At the DFT-r2SCAN level, Au7Bi2 (R-3m) shows a plasma frequency ωp of 2.49 eV, an RMS Fermi velocity of 5.30 ×10⁵ m/s, a ρ0λ product of 44.0 ×10⁻¹⁶ Ω m², a smallest intraband plasma frequency of 2.47 eV, a maximum plasma frequency of 2.51 eV and a ρ0λ along the best axis of 42.9 ×10⁻¹⁶ Ω m².

According to r2SCAN + SOC, C5H5BrCuN3O2 (P2_1/c) has a VB spin splitting of 0.00 meV, a k-linear spin-splitting coefficient of the valence band of 0.00 eV Å, an energy separation of the spin-split conduction bands of 0.00 meV and a coefficient α of the linear-in-k spin splitting in the conduction band of 0.00 eV Å.

At the DFT-r2SCAN level, SrPd6As2 (P4/mmm) shows an interband ε2 at 0.5 eV of 56, an interband ε2 at 0.75 eV of 61, an interband ε2 at 1 eV of 34, an interband ε2 at 1.25 eV of 25, an interband ε2 at 1.5 eV of 23 and an interband ε2 at 2 eV of 16.

At the DFT-r2SCAN level, MnIr3Al2 (P-3m1) shows an abs(m_spin) on Mn (SOC) of 3.78 μ_B.